Computed values

At the DD-r2SCANH level, a selenium dopant on an oxygen site (SeO) in LiNbO3-type ZnGeO3 (substituted fraction x = 1/24) shows a computed maximum gap around the Fermi energy of 3.230 eV and a computed HOMO-LUMO energy gap ΔE_HL of 3.230 eV. At the WC level, Ca2Au2Mg3ZnGa2 [C2, monoclinic] (remark: doubtful: it includes the strain energy of another functional's geometry) shows a mixing enthalpy with respect to I4mm CaAuZn2Ga and I4mm CaAuMg2Ga of -17.57 meV atom⁻¹. At the optB88-vdW level, ScZrRuIr(110) [F-43m, cubic] (t_film = 4.5 Å) (remark: doubtful: it includes the strain energy of another functional's geometry) shows a surface energy of 1.96 J/m2. According to r2SCAN meta-GGA, neutral palladium on the gallium site (PdGa) in RhPdGa [I4mm, tetragonal] (cell size N_atoms = 27) has a density of states within about 0.4 eV of the Fermi energy of 0.715 states/eV per atom. According to r2SCAN meta-GGA, Co substituting for Cu in Ag2CuAlSe4 [I-4] (1 in 4) (remark: doubtful) has a total spin magnetic moment of the cell of 1.769 Bohr magnetons. At the HSE06+D3(BJ) level, a free-standing 2D crystal of Ca3Cu2O4Br2 [I4/mmm, tetragonal] (2-layer) shows a work function Φ of 5.82 eV. At the r2SCAN meta-GGA level, Mo3PtS4Te4 [R3m, rhombohedral] shows a mean atomic volume of 22.8 Å³ per atom. According to r2SCAN meta-GGA, Mo substituting for V (site 2 of 2) in ZrV2 [P63/mmc] (1 in 24) has a c-axis lattice parameter of 8.355 Å, an avg. dopant–NN distance (6 neighbors) of 2.620 Å and a ΔV/V (per-atom volumes) of 0.559 %.